trigonal Sc3O (space group P-3m1, #164)
functional: SCAN
density: 3.31 g/cm³
states at Fermi level: 0.42 per eV per atom

tetragonal LuCo2P2 (space group I4/mmm, #139), H_{i}
functional: DFT-r2SCAN
change of the cell's net moment with one H atom added: 0.07 μB

hexagonal LiTaW3Se2S6 (space group P6_3/mmc, #194), face: (0 0 1)
functional: DFT-r2SCAN
mean surface energy of the equilibrium shape: 0.42 J/m²
flatness of the equilibrium shape: 6.33
elongation of the equilibrium shape: 1
formation energy of a 5 nm particle: -0.906 eV per atom

MgTi3N4 (space group Pm-3m)
functional: DFT-r2SCAN
energy of formation: -1.76 eV/atom